{"formula": "trigonal Zn5Se4S", "sg": "P3m1, no. 156", "xc": "r²SCAN shifted to the HSE06 gap", "calculated blueshift of the absorption onset from the bandgap [eV]": 0.10, "absorption threshold for vertical transitions at α = 10 μm⁻¹ [eV]": 4.01, "direct absorption coefficient at 589 nm [per μm]": 0.00, "ideal solar cell efficiency η (thickness L = 0.5 μm, direct absorption) [%]": 10.8}
{"formula": "monoclinic barium chromate(V)", "sg": "Cc, no. 9", "xc": "r²SCAN+U shifted to the HSE06 gap", "calculated blueshift of the absorption onset from the bandgap [eV]": 0.01, "absorption threshold for vertical transitions at α = 10 μm⁻¹ [eV]": 2.48, "direct absorption coefficient at 589 nm [per μm]": 0.00, "ideal solar cell efficiency η (thickness L = 0.5 μm, direct absorption) [%]": 10.9}
{"formula": "triclinic RhNiSe6", "sg": "P-1, no. 2", "xc": "r²SCAN shifted to the HSE06 gap", "calculated blueshift of the absorption onset from the bandgap [eV]": 0.02, "absorption threshold for vertical transitions at α = 10 μm⁻¹ [eV]": 1.17, "direct absorption coefficient at 589 nm [per μm]": 22, "ideal solar cell efficiency η (thickness L = 0.5 μm, direct absorption) [%]": 32.9}
{"formula": "monoclinic AuTl2Br5", "sg": "C2/m, no. 12", "xc": "r²SCAN+rVV10 shifted to the HSE06 gap", "calculated blueshift of the absorption onset from the bandgap [eV]": 0.17, "absorption threshold for vertical transitions at α = 10 μm⁻¹ [eV]": 1.65, "ideal solar cell efficiency η (thickness L = 0.5 μm, direct absorption) [%]": 26.8}